The (0001) surface of Pt3Te8 [R-3] (10.8 Å film) was studied in PBEsol, where its work function Φ equals 4.64 eV.
K on the Ba site (K_Ba) in BaCaPtAl [R3m, #160] (1 of 7 replaced) was studied in AM05, where its N(E) within ~0.4 eV of E_F equals 0.809 states/eV per atom.
Within BLYP, PdIn2 [I4/mcm] (remark: doubtful) is found to have a N(E) within ~0.2 eV of E_F of 0.370 states/eV per atom.
An isolated sheet of ScSbSeTe2 [C2/m, #12] (1-layer) was studied in r2SCAN+D3(BJ), where its cleaving energy equals 0.31 J/m2.
Within HSE06, Be on the Si site (Be_Si) in α-quartz silicon dioxide (1 of 9 replaced) is found to have a computed widest band gap in the vicinity of the Fermi level of 4.768 eV, a computed occupied-unoccupied gap of 2.246 eV, a M_tot per cell of 2 μB and a maximum local spin moment of 0.428 μB. Experimentally, undoped SiO2 (quartz, P3121) has a band gap of 9.0 eV (approximate).
BaMg2S3(010) [Immm, #71] (10.3-Å-thick slab) was studied in PBEsol, where its surface energy σ equals 0.47 J/m2.
The (001) surface plane of FeTi2O5 (iron dititanate) [Cmcm, #63] (20.0-Å-thick slab) was studied in r2SCAN+rVV10, where its E_vac − E_CBM equals 3.47 eV.
La4CoTe2 [I4/mmm, #139] was studied in PET-OMat-S (machine-learned potential), where its bulk modulus K equals 43 GPa.
As on the Te site (As_Te) in NbTeBr3 [P2/c, #13] (1 of 8 replaced) was studied in HSE06+D3(BJ), where its computed widest band gap in the vicinity of the Fermi level equals 0.924 eV, its computed occupied-unoccupied gap equals 0.924 eV, its M_tot per cell equals 1 μB and its maximum local spin moment equals 0.370 μB.
Within r2SCAN+D3(BJ)-ATM, Sb on the Cu site (Sb_Cu) in chalcopyrite copper aluminum sulfide (1 of 10 replaced) is found to have a substitution energy of 3.47 eV.
Within PET-MAD-S 1.6 (machine-learned potential), Ba2La4As3N2 [I4/mmm] is found to have a bulk modulus K of 63 GPa.
Zr on the Ta site (Zr_Ta) (14-fold site) in Ta4Mo3 [I4/mmm, #139] (1 of 20 replaced) was studied in r2SCAN, where its N(E) within ~0.4 eV of E_F equals 0.903 states/eV per atom.
Within r2SCAN, Cd3Se2Te(010) [Fdd2, #43] (13.2-Å-thick slab) is found to have an ionisation energy of 5.82 eV.
Within r2SCAN, a neutral P-site vacancy (V_P) (5-fold site) in Sr2ScPd7P3 [I-4m2, #119] (26-atom host supercell) is found to have a mean outward relaxation of the nearest neighbours around the defect of 0.065 Å and a maximum atomic displacement in the host lattice of 0.383 Å.
As on the In site (As_In) in Ni3Sn-type Ti3In (dopant: As, 16.7%) was studied in MN15-L, where its N(E) within ~0.4 eV of E_F equals 0.982 states/eV per atom.
Within PBEsol, neutral S on the Se site (S_Se) (site 2 of 3) in Mg2Pb5S4Se3 [R3m, #160] (42-atom host supercell, chemical potentials taken from the elemental phases) (remark: doubtful: it relaxed to a cell whose proportions differ from the given one's by over 8%) is found to have a defect formation energy of -0.16 eV.
Substitutional S (S_Ge) in Ge (germanium) (1 of 54 replaced) was studied in MACE-MPA-0 (machine-learned potential), where its substitution energy equals 0.55 eV.
Neutral Mg on the Au site (Mg_Au) in Mg7Au2In [I4/mmm, #139] (50-atom host supercell) was studied in PBEsol, where its N(E) within ~0.4 eV of E_F equals 0.376 states/eV per atom.
AlSiO3(10-10) [P-31m, #162] (16.4-Å-thick slab) was studied in rev-vdW-DF2 (remark: doubtful: it includes the strain energy of another functional's geometry), where its surface energy σ equals 1.58 J/m2.
Within HSE06, a neutral O interstitial (O_i) in Ac3O4I [P4/mmm, #123] (32-atom host supercell, chemical potentials taken from the elemental phases) (remark: doubtful: it includes the strain energy of another functional's geometry) is found to have a defect formation energy of 0.61 eV.
A sheet of Te2Se [R3m] (2 layers) was studied in LDA, where its directionally averaged hole effective mass (harmonic mean) equals 0.532 m_e.
Within HSE06, Sr2Au2PAs(11-20) [P-6m2, #187] (11.0-Å-thick slab) is found to have a computed smallest valence-to-conduction band gap at the same k-point of 0.452 eV.
HfV2Ga4(101) [I4/mmm, #139] (16.0-Å-thick slab) was studied in PBEsol, where its work function Φ equals 4.68 eV.
A neutral W-on-Si antisite (next to 2 Mo, 8 Si and 4 W) in WMoSi2 [P4mm] (32-atom cell, from the pure elements) was studied in r2SCAN+SOC (remark: doubtful: it includes the strain energy of another functional's geometry), where its defect formation energy equals 2.75 eV.
The (110) surface plane of MnGa2O4 (manganese gallate) [C2/m, #12] (14.3-Å-thick slab) was studied in HSE06 (remark: not the ground state), where its computed band gap E_g equals 2.38 eV.
BaPd4Ge4(001) [I4/m, #87] (7.2-Å-thick slab) was studied in WC (remark: doubtful: it includes the strain energy of another functional's geometry), where its surface energy σ equals 0.83 J/m2.
Within PBEsol, Ga3BNAs3 [Cm, #8] is found to have a ΔH_f of -0.07 eV per atom.
A neutral Fe interstitial (Fe_i) in LaFeSi3 [I4mm, #107] (25-atom host supercell) was studied in HISS (remark: doubtful: the average over energy may be far from the value at the Fermi level itself, and can even change the other way), where its N(E) within ~0.4 eV of E_F equals 0.274 states/eV per atom.
Pt on the Mg site (Pt_Mg) in zinc blende magnesium selenide (1 of 27 replaced) was studied in PBEsol, where its substitution energy equals 4.27 eV.
BiMnSe3(010) [P2_1/m, #11] (5.5-Å-thick slab) was studied in PBEsol, where its surface energy σ equals 0.39 J/m2.
Within HISS, a neutral Sn-site vacancy (V_Sn) in AuCu2Sn3 [R-3c, #167] (24-atom host supercell) is found to have a N(E) within ~0.4 eV of E_F of 0.294 states/eV per atom.
CrWCN(11-20) [P3m1, #156] (7.0-Å-thick slab) was studied in r2SCAN, where its work function Φ equals 4.69 eV.